First-principles data

When trigonal RbLi2ScAs2 [P-3m1] is calculated with PBEsol, the softest optical mode frequency at q = 0 (negative if unstable) is 59.59 cm-1.

We ran PET-OMAD-S+D3(BJ) (machine-learned potential) on MgCd4S2Se3 [R3m] and found that its softest optical mode frequency at q = 0 (negative if unstable) is 22.83 cm-1.

We ran PBEsol on Ge2BiSbSe5 [Cm] (-1% uniaxial strain along [100]) and found that its softest optical mode frequency at q = 0 (negative if unstable) is -44.09 cm-1.

We ran HSE06 on tetragonal Ag3RbS2 [P-4m2] (at 0.5 GPa) and found that its softest optical mode frequency at q = 0 (negative if unstable) is -73.51 cm-1.

We ran SevenNet-0 (machine-learned potential) on orthorhombic TiTa2C3 [Immm] (on the lattice of HfTa2C3) and found that its softest optical mode frequency at q = 0 (negative if unstable) is 68.98 cm-1.

When trigonal BiSbSSe2 [P3m1] is calculated with PET-OMAD-S+D3(BJ) (machine-learned potential), the softest optical mode frequency at q = 0 (negative if unstable) is 49.23 cm-1.

When cubic ScIrRhGa [F-43m] is calculated with PBEsol, the softest optical mode frequency at q = 0 (negative if unstable) is 163.7 cm-1.

We ran PBEsol on Ga3AlN4 [I-42m] (-1.2% biaxial strain in the (001) plane) and found that its softest optical mode frequency at q = 0 (negative if unstable) is 199.4 cm-1, its mean κ_lat (T = 300 K) is 117.2 W m⁻¹ K⁻¹, its κ_lat ⊥ c at 300 K is 117.3 W m⁻¹ K⁻¹, its κL,c(300 K) is 117.0 W m⁻¹ K⁻¹ and its lattice thermal conductivity (κxx + κyy + κzz)/3 at 300 K with one isotope per element is 128.3 W m⁻¹ K⁻¹.

When TaVWRu [P4mm] (-3% uniaxial strain along [110]) is calculated with PET-MAD-S 1.6 (machine-learned potential), the softest optical mode frequency at q = 0 (negative if unstable) is 122.0 cm-1.

When monoclinic LaSeO3Cl [P21/m] is calculated with PBEsol, the softest optical mode frequency at q = 0 (negative if unstable) is 36.10 cm-1, the relative permittivity εr (electronic contribution, averaged over directions) is 3.107 and the direction-averaged n(0) is 1.763.

We ran PBEsol on rhombohedral W2NiAl3 [R-3m] (-1.5% uniaxial strain along [0001]) and found that its softest optical mode frequency at q = 0 (negative if unstable) is 118.1 cm-1.

We ran rev-vdW-DF2 on hexagonal BN (+3% shear strain between [1-100] and [0001]) and found that its softest optical mode frequency at q = 0 (negative if unstable) is 90.51 cm-1.

We ran r²SCAN+D3(BJ) on COTe [R3m] and found that its softest optical mode frequency at q = 0 (negative if unstable) is 80.80 cm-1.

We ran rVV10 on orthorhombic Ta6Te3S [Amm2] (-3% uniaxial strain along [010]) and found that its softest optical mode frequency at q = 0 (negative if unstable) is 41.36 cm-1.

We ran HSE06 on monoclinic Cs3Bi3Te2SSe3 [Cm] and found that its softest optical mode frequency at q = 0 (negative if unstable) is 26.53 cm-1.

We ran PBEsol on trigonal Ge2Sn4Se5Te [P3m1] (-1.5% biaxial strain in the (11-20) plane, other dimensions held) and found that its softest optical mode frequency at q = 0 (negative if unstable) is 29.76 cm-1.

When tetragonal HfIr [P4/mmm] is calculated with HSE12s, the softest optical mode frequency at q = 0 (negative if unstable) is 127.2 cm-1.

When PdAl2 [Fm-3m] (+1.2% biaxial strain in the (001) plane) is calculated with HSE06, the softest optical mode frequency at q = 0 (negative if unstable) is 230.7 cm-1.

When orthorhombic TiTa3Si2 [Fmm2] (+1% biaxial strain in the (001) plane) is calculated with r2SCAN, the softest optical mode frequency at q = 0 (negative if unstable) is 111.6 cm-1.

We ran optB88-vdW on cubic In4PBi3 [P-43m] and found that its softest optical mode frequency at q = 0 (negative if unstable) is 15.76 cm-1.

We ran r2SCAN on Nb2RuNi [P4/mmm] and found that its softest optical mode frequency at q = 0 (negative if unstable) is 124.9 cm-1.

When trigonal GeSiC [P3m1] is calculated with MACE-MPA-0 (machine-learned potential), the softest optical mode frequency at q = 0 (negative if unstable) is 89.21 cm-1.

We ran PBEsol on monoclinic Ti5Al2 [C2/m] (at 3 GPa) and found that its softest optical mode frequency at q = 0 (negative if unstable) is 161.7 cm-1.

When cubic MnNi2 [Fd-3m] is calculated with PBEsol (remark: not the ground state), the softest optical mode frequency at q = 0 (negative if unstable) is 41.96 cm-1.

We ran r2SCAN on MgLaCu2 [Fm-3m] (+1.2% biaxial strain in the (111) plane) and found that its softest optical mode frequency at q = 0 (negative if unstable) is 50.88 cm-1.

We ran rVV10 on monoclinic AuPS2 [Pm] (+2% biaxial strain in the (100) plane, other dimensions held) and found that its softest optical mode frequency at q = 0 (negative if unstable) is 78.20 cm-1.

When CMo2 [P-3m1] (+1.5% biaxial strain in the (10-10) plane) is calculated with PET-OMAD-S (machine-learned potential), the softest optical mode frequency at q = 0 (negative if unstable) is 156.8 cm-1.

When monoclinic NaGaAs [C2/m] is calculated with PET-OMat-S (machine-learned potential), the softest optical mode frequency at q = 0 (negative if unstable) is 79.14 cm-1.

When trigonal Ti4PtS5Se5 [P3m1] is calculated with rVV10, the softest optical mode frequency at q = 0 (negative if unstable) is 16.03 cm-1.

We ran PET-MAD-S 1.6+D3(BJ) (machine-learned potential) on monoclinic MgCu2SiSeTe3 [Cm] and found that its softest optical mode frequency at q = 0 (negative if unstable) is 52.34 cm-1.

We ran PBEsol on tetragonal CaIr2SiGe [I4mm] and found that its softest optical mode frequency at q = 0 (negative if unstable) is 124.2 cm-1, its e-ph resistivity at 300 K (I ∥ ab) is 16.66 uOhm cm, its c-axis resistivity due to electron-phonon scattering at 300 K is 10.10 uOhm cm, its electron-phonon coupling constant λ is 0.223 and its electron mean free path (EMFP) at 300 K is 13.46 nm.

When orthorhombic NbWS4 [Amm2] is calculated with HSE06+D3(BJ) (remark: doubtful), the softest optical mode frequency at q = 0 (negative if unstable) is 40.01 cm-1.